CsNa₂BO₃ [Pmmn] by DFT-r2SCAN → electron mass (along b) 0.32 m_e, electron mass (along c) 0.49 m_e, electron mass (along a) 0.55 m_e
La₅MgIr₃O₁₆ [P1̄] by DFT-r2SCAN → elastic constant (C45) 3.9 GPa, elastic constant (C46) -0.9 GPa, elastic constant (C56) 3.9 GPa
Y₆In₂BO [Fm3̄m] by DFT-r2SCAN → mean Bader basin volume (Y) 18.1 Å³, mean Bader basin volume (In) 46.3 Å³, mean Bader basin volume (B) 22.4 Å³, mean Bader basin volume (O) 13.9 Å³
K2NF7 [P-1] by DFT-r2SCAN → effective density of valence states at 300 K 1.8e+21 per cm³, distance to the next valence band of its spin 0.00 eV, distance to the valence top of the other spin 0.21 eV
Sr₂LaCu₄O₈ [Cmmm] by DFT-r2SCAN → magnetic moment 0.00 μB per atom
Zr₂GeN [P6₃/mmc] by DFT-r2SCAN → interband ε2 (0.5 eV) 51, interband ε2 (0.75 eV) 36, interband ε2 (1 eV) 28, interband ε2 (1.25 eV) 25, interband ε2 (1.5 eV) 19, interband ε2 (2 eV) 16
Pt8Cu2In [C2/m] by DFT-r2SCAN → interband ε2 (3 eV) 12, interband ε2 (5 eV) 5.1
ordered HfPdCuIn₀.₅Al₀.₅ [P4̄m2] by DFT-r2SCAN → field gradient Vzz (Al) 0.26 ×10²¹ V/m², field gradient's asymmetry (Al) 0.00, quadrupole coupling size (Al) 0.906 MHz, highest NQR line (Al) 0.272 MHz
Ni₃Te₂Se₄ [C2/m] by DFT-r2SCAN → log moment slope with log volume 2.89, hydrostatic bulk modulus 72.4 GPa
Ba₃NiTa₂O₉ [P3̄m1] by DFT-HSE06 → calculated least direct gap 5.16 eV, calculated band gap with spin-orbit coupling 4.83 eV
Sc₂Pd₃Au₄ [C2/m] by DFT-r2SCAN → wavelength (dip in reflectance) 580 nm, reflectance (dip in reflectance) 47 %
LiMn(AsO₄)(CO₃) [P2₁] by r2SCAN+U shifted to the HSE06 gap → refractive index at long wavelengths 1.86, electronic permittivity 3.47, refractive index at 589 nm 1.94, birefringence at long wavelengths 0.193, birefringence at 589 nm 0.243, Abbe number 13